{"compound": "gas-phase ion-pair formation e⁻ + ZrCpF → ZrF⁺ + Cp⁻ + e⁻", "method": "r2SCAN-D4//ωB97X-D3(BJ)", "remark": "not checked against measurements", "thermochemical threshold energy at 0 K [eV]": 9.62}
{"compound": "the gas-phase dissociative ionization e⁻ + ZnMe(CH2Ph) → Zn(CH2Ph) + CH3⁺ + 2 e⁻", "method": "PBE0-D3(BJ)//ωB97X-D3(BJ)", "remark": "not checked against measurements", "thermochemical threshold energy at 0 K [eV]": 12.93}
{"compound": "the gas-phase dissociative electron attachment e⁻ + CF3OO → CF3 + O2⁻", "system": "parent molecule: trifluoromethylperoxyl radical", "method": "r2SCAN-D4//ωB97X-D3(BJ)", "remark": "not checked against measurements", "thermochemical threshold energy at 0 K [eV]": 1.20}
{"compound": "dissociation of an isolated CH2FCl molecule into CH2F and Cl⁻ upon capture of a free electron", "method": "CCSD(T)//ωB97X-D3(BJ)", "remark": "not checked against measurements", "thermochemical threshold energy at 0 K [eV]": 0.04}
{"compound": "the gas-phase ion-pair formation e⁻ + SiH(NiPr2) → SiH⁻ + NiPr2⁺ (rearranged) + e⁻", "method": "B2GP-PLYP-D3(BJ)//ωB97X-D3(BJ)", "remark": "not checked against measurements", "thermochemical threshold energy at 0 K [eV]": 7.94}
{"compound": "the gas-phase dissociative electron attachment e⁻ + CFClI → CFCl⁻ + I", "method": "B2GP-PLYP-D3(BJ)//ωB97X-D3(BJ)", "remark": "not checked against measurements", "thermochemical threshold energy at 0 K [eV]": 0.22}
{"compound": "TaF2Cl2 + Cl⁺ + 2e⁻ channel in the electron ionization of gas-phase TaF2Cl3", "method": "B2GP-PLYP-D3(BJ)//ωB97X-D3(BJ)", "remark": "not checked against measurements", "thermochemical threshold energy at 0 K [eV]": 16.97}
{"compound": "dissociative ionization of gaseous Ga(NH3) by electron impact yielding Ga⁺ + NH3 + 2 e⁻", "method": "PBE0-D3(BJ)//ωB97X-D3(BJ)", "remark": "not checked against measurements", "thermochemical threshold energy at 0 K [eV]": 6.44}
{"compound": "the gas-phase dissociative electron attachment e⁻ + CuCl(NH2) → Cu(NH2) + Cl⁻", "method": "B2GP-PLYP-D3(BJ)//ωB97X-D3(BJ)", "remark": "not checked against measurements; the double hybrid and the other functionals disagree", "thermochemical threshold energy at 0 K [eV]": -0.90}
{"compound": "gas-phase ion-pair formation e⁻ + HfCl3(acac) → HfCl3⁺ + acac⁻ + e⁻", "system": "acac: acetylacetonato", "method": "ωB97M-V//ωB97X-D3(BJ)", "remark": "not checked against measurements", "thermochemical threshold energy at 0 K [eV]": 10.65}
{"compound": "the gas-phase dissociative ionization e⁻ + ZnEtI → ZnI + C2H5⁺ + 2 e⁻", "method": "CCSD(T)//ωB97X-D3(BJ)", "remark": "not checked against measurements", "thermochemical threshold energy at 0 K [eV]": 11.04}
{"compound": "gas-phase ion-pair formation e⁻ + TiMe3 → TiMe2⁺ + CH3⁻ + e⁻", "method": "CCSD(T)//ωB97X-D3(BJ)", "remark": "not checked against measurements", "thermochemical threshold energy at 0 K [eV]": 9.54}
{"compound": "SiClBrI⁻ formation by electron attachment to gas-phase SiFClBrI with loss of a neutral fluorine atom", "method": "PBE0-D3(BJ)//ωB97X-D3(BJ)", "remark": "not checked against measurements", "thermochemical threshold energy at 0 K [eV]": 3.11}
{"compound": "gas-phase dissociative ionization e⁻ + Si(OH)(OMe)3 → Si(OH)(OMe)2⁺ + OCH3 + 2 e⁻", "method": "ωB97M-V//ωB97X-D3(BJ)", "remark": "not checked against measurements", "thermochemical threshold energy at 0 K [eV]": 11.49}
{"compound": "ReCl2 + O⁺ + 2e⁻ channel in the electron ionization of gas-phase ReOCl2", "method": "CCSD(T)//ωB97X-D3(BJ)", "remark": "not checked against measurements; a large triples correction", "thermochemical threshold energy at 0 K [eV]": 19.96}
{"compound": "the gas-phase dissociative ionization e⁻ + SiF3(SMe) → SiF2(SMe) + F⁺ + 2 e⁻", "method": "PBE0-D3(BJ)//ωB97X-D3(BJ)", "remark": "not checked against measurements", "thermochemical threshold energy at 0 K [eV]": 24.01}
{"compound": "gas-phase dissociative electron attachment e⁻ + Ru(EtCp)Me(CO) → RuMe(CO) + EtCp⁻", "method": "B2GP-PLYP-D3(BJ)//ωB97X-D3(BJ)", "remark": "not checked against measurements", "thermochemical threshold energy at 0 K [eV]": 2.37}
{"compound": "gas-phase DEA channel Sb(NH2)3 + e⁻ → Sb(NH2)2⁻ + NH2", "method": "r2SCAN-D4//ωB97X-D3(BJ)", "remark": "not checked against measurements", "thermochemical threshold energy at 0 K [eV]": 1.94}
{"compound": "gas-phase dissociative ionization e⁻ + AlMe2(OtBu) → AlMe(OtBu) + CH3⁺ + 2 e⁻", "method": "ωB97M-V//ωB97X-D3(BJ)", "remark": "not checked against measurements", "thermochemical threshold energy at 0 K [eV]": 13.37}
{"compound": "gas-phase ion-pair formation e⁻ + Re(O)Me → ReMe⁺ + O⁻ + e⁻", "method": "r2SCAN-D4//ωB97X-D3(BJ)", "remark": "not checked against measurements; includes a large, rough spin-orbit shift", "thermochemical threshold energy at 0 K [eV]": 12.27}
{"compound": "electron-impact fragmentation of RhFCl2 gas into the cation RhCl2⁺ and the atomic anion F⁻", "method": "CCSD(T)//ωB97X-D3(BJ)", "remark": "not checked against measurements; a ground state's spin is unsure", "thermochemical threshold energy at 0 K [eV]": 9.68}
{"compound": "gas-phase dissociative electron attachment e⁻ + Hf(NMe2)4 → Hf(NMe2)3⁻ + NMe2", "method": "PBE0-D3(BJ)//ωB97X-D3(BJ)", "remark": "not checked against measurements", "thermochemical threshold energy at 0 K [eV]": 3.85}
{"compound": "gas-phase ion-pair formation e⁻ + Ir(MeCp)(C4H6) → Ir(MeCp)⁻ + 1,3-C4H6⁺ + e⁻", "system": "ligand: butadiene", "method": "r2SCAN-D4//ωB97X-D3(BJ)", "remark": "not checked against measurements", "thermochemical threshold energy at 0 K [eV]": 12.17}
{"compound": "gas-phase dissociative ionization e⁻ + GaMe2(StBu) → GaMe2 + StBu⁺ (rearranged) + 2 e⁻", "method": "r2SCAN-D4//ωB97X-D3(BJ)", "remark": "not checked against measurements", "thermochemical threshold energy at 0 K [eV]": 9.76}